First-principles data

rev-vdW-DF2 gives an ordered monolayer of the thiol C6H6S (R-SH → RS* + H*, R = phenyl, H* on a surface anion) on adsorbate-free wurtzite-structure ZnO(101̄0) (surface density 2.39 molecules per nm², 2 in each cell) (remark: this kind of calculation missed its lab check; such changes were mostly too negative) a WF shift vs. uncoated substrate (flat-band vacuum-level step) of -0.43 eV.

r2SCAN meta-GGA predicts that interstitial gold in GaP (most stable configuration on the diffusion path) (remark: a rival form or path lies close; not checked against measurements) has a lowest eigenvalue of the elastic dipole tensor in charge state -1, with the Fermi level at the VBM (positive for lattice expansion) of 9.8 eV, a middle principal elastic dipole moment at charge -1, Fermi level at VBM (sign convention: positive expands the crystal) of 10.7 eV and a largest principal value of the elastic dipole tensor in charge state -1 with the Fermi level at the VBM (positive for lattice expansion) of 17.7 eV.